Computed values

## Fe5Sb4(110) [I4/m], 13.1 Å thin film
PBEsol results
N(E) within ~0.2 eV of EF: 0.950 states/eV per atom
spin polarisation in the vicinity of the Fermi level: -34.31 %
maximum spin magnetic moment on a single atom: 2.067 μ_B

## Pd3ZnIn2(110) [P4/mmm], 11.2 Å thin film
PBEsol results
remark: doubtful
N(E) within ~0.2 eV of EF: 0.400 states/eV per atom

## Sc3RuGa2Al3 [P-62m], (10-10) surface, 11.4 Å film
HSEsol results
N(E) within ~0.2 eV of EF: 0.475 states/eV per atom

## YNi2Al2 [I4/mmm]
HSE06 results
N(E) within ~0.2 eV of EF: 0.508 states/eV per atom

## Cs2BiF6(10-10) [P-3m1], 22.4 Å thin film
HSE06 results
remark: doubtful: the average over energy may be far from the value at the Fermi level itself, and can even change the other way
N(E) within ~0.2 eV of EF: 0.531 states/eV per atom

## Hf3VS4Se4 [Pm], nanosheet, 2-layer
r²SCAN results
N(E) within ~0.2 eV of EF: 0.177 states/eV per atom
spin polarisation in the vicinity of the Fermi level: 79.45 %
maximum spin magnetic moment on a single atom: 1.246 μ_B

## TiAl3N4 [I4/mmm]
HSE06 results
N(E) within ~0.2 eV of EF: 0.227 states/eV per atom

## Ir2Al8Ge(010) [C2/m], 21.4 Å thin film
SCAN+rVV10 results
N(E) within ~0.2 eV of EF: 0.290 states/eV per atom